With TM, we obtain for rhombohedral TiZrCN in R3m a density of states within about 0.4 eV of the Fermi level of 0.296 states/eV per atom. With DFT-r2SCAN, we obtain for V2Pd3 in I4/mmm a density of states within about 0.4 eV of the Fermi level of 0.932 states/eV per atom. With WC, we obtain for a neutral In-on-Sb antisite defect in hexagonal InAu₂Sb in P-6m2 (supercell size: 32 atoms) a density of states within about 0.4 eV of the Fermi level of 0.322 states/eV per atom. With LAK, we obtain for Ga replacing B in rhombohedral molybdenum triboride in R-3m (1/24 substitution) a density of states within about 0.4 eV of the Fermi level of 0.127 states/eV per atom. Calculations on Cd replacing Ga in tetragonal Zr₅Co₂Ga in I4/mcm (1/4 substitution) with DFT-HSE06 yield a density of states within about 0.4 eV of the Fermi level of 0.747 states/eV per atom. With DFT-r2SCAN, we obtain for monoclinic Bi₃Sb₅P₆Se₂ in Cm (remark: doubtful: it relaxed to a cell whose proportions differ from the given one's by over 8%) a density of states within about 0.4 eV of the Fermi level of 0.288 states/eV per atom and an energy of mixing from Bi4P3Se and Sb4P3Se in the Pm structure of -7.098 meV/atom. Calculations on rhombohedral ordered AlAs₀.₁₂₅P₀.₃₇₅Sb₀.₅ in R-3m with DFT-r2SCAN yield a density of states within about 0.4 eV of the Fermi level of 0.319 states/eV per atom and an energy of mixing from Al2AsSb and Al2PSb in the R-3m structure of 2.904 meV/atom. With PBEsol+SOC, we obtain for hexagonal UCo₄B in P6/mmm (remark: doubtful: the run may have ended in a false, metastable or unconverged electronic or spin state) a density of states within about 0.4 eV of the Fermi level of 1.432 states/eV per atom and a largest spin moment on one atom of 0.011 μB. Calculations on rock-salt zirconium(IV) carbide with rev-vdW-DF2 yield a density of states within about 0.4 eV of the Fermi level of 0.159 states/eV per atom. Calculations on D0c Pt₃Al with r²SCAN+SOC yield a density of states within about 0.4 eV of the Fermi level of 0.498 states/eV per atom. With DFT-PBEsol, we obtain for Fe replacing Mn in Heusler MnIr₂Ga (1/8 substitution) a density of states within about 0.4 eV of the Fermi level of 0.566 states/eV per atom, a spin polarisation near the Fermi level of 65.33 %, a net spin moment of the cell of 33.09 μB and a largest spin moment on one atom of 3.446 μB. With DFT-r2SCAN, we obtain for neutral H in an interstitial position in tetragonal ZnGa₅O₈ in I-4m2 (supercell size: 28 atoms) a density of states within about 0.4 eV of the Fermi level of 0.046 states/eV per atom. Calculations on a neutral Ti vacancy in tetragonal Ti₂NbZn in I4/mmm (supercell size: 36 atoms) with DFT-PBEsol yield a density of states within about 0.4 eV of the Fermi level of 1.009 states/eV per atom. With DFT-HSE06, we obtain for monoclinic Y₄NiPd₁₅P₈ in C2 a density of states within about 0.4 eV of the Fermi level of 0.293 states/eV per atom. Calculations on monoclinic Sr₃YIr₈ in Cm with DFT-r2SCAN yield a density of states within about 0.4 eV of the Fermi level of 0.799 states/eV per atom. Calculations on monoclinic Hf₆CuZn₅ in C2/m with HISS yield a density of states within about 0.4 eV of the Fermi level of 0.434 states/eV per atom. Calculations on tetragonal Nb₂MoZn in P4/mmm with vdW-DF3-opt1 yield a density of states within about 0.4 eV of the Fermi level of 0.602 states/eV per atom. With OFR2, we obtain for MgMnPt2 in P4/mmm (remark: not the ground state) a density of states within about 0.4 eV of the Fermi level of 0.306 states/eV per atom, a spin polarisation near the Fermi level of -8.82 % and a largest spin moment on one atom of 3.962 μB. With vdW-DF2, we obtain for monoclinic ScRh₆Ga₅ in C2/m a density of states within about 0.4 eV of the Fermi level of 0.407 states/eV per atom. With DFT-r2SCAN, we obtain for a neutral Zn-on-Ti antisite defect in cubic TiCoNiZn in F-43m (supercell size: 32 atoms) a density of states within about 0.4 eV of the Fermi level of 0.696 states/eV per atom. With DFT-r2SCAN, we obtain for Cl replacing Te (site 3 of 6) in a sheet of SnSb₃Te₆ (1/12 substitution) a density of states within about 0.4 eV of the Fermi level of 0.311 states/eV per atom. With OFR2, we obtain for monoclinic V₆W₅Mo in C2/m a density of states within about 0.4 eV of the Fermi level of 0.917 states/eV per atom. Calculations on a neutral Mo vacancy (site 1 of 2) in rhombohedral BaMoO₃ in R-3m (supercell size: 30 atoms) with DFT-PBEsol yield a density of states within about 0.4 eV of the Fermi level of 0.371 states/eV per atom, a spin polarisation near the Fermi level of 24.15 % and a largest spin moment on one atom of 0.529 μB. With SCAN, we obtain for a neutral Pt vacancy (site 1 of 3) in rhombohedral Pt₅Pd₃ in R-3m (supercell size: 32 atoms) a density of states within about 0.4 eV of the Fermi level of 1.504 states/eV per atom. Calculations on vanadium aluminium carbide MAX phase in P6₃/mmc with DFT-r2SCAN yield a density of states within about 0.4 eV of the Fermi level of 0.528 states/eV per atom. Calculations on Ge replacing Si in tetragonal HfRu₂Si₂ in I4/mmm (1/10 substitution) with DFT-PBEsol yield a density of states within about 0.4 eV of the Fermi level of 0.415 states/eV per atom. Calculations on a neutral Zn vacancy in tetragonal ZnNi₂Se₄ in I4₁/amd (supercell size: 28 atoms) with DFT-r2SCAN yield a density of states within about 0.4 eV of the Fermi level of 0.602 states/eV per atom. Calculations on a neutral Bi vacancy in BaCuBi in P-6m2 (24-atom cell) with DFT-r2SCAN yield a density of states within about 0.4 eV of the Fermi level of 0.435 states/eV per atom. With HSEsol, we obtain for tetragonal TaNi₆In in P4/mmm (remark: doubtful: the average over energy may be far from the value at the Fermi level itself, and can even change the other way) a density of states within about 0.4 eV of the Fermi level of 0.162 states/eV per atom. Calculations on monoclinic HfPd₅Cu₂ in C2/m with optB88-vdW yield a density of states within about 0.4 eV of the Fermi level of 0.270 states/eV per atom. Calculations on tetragonal Pd₃AuZn₄ in P4/mmm with DFT (LDA) yield a density of states within about 0.4 eV of the Fermi level of 0.286 states/eV per atom. With N12, we obtain for hexagonal HfZr₅N₆ in P-6m2 a density of states within about 0.4 eV of the Fermi level of 0.262 states/eV per atom.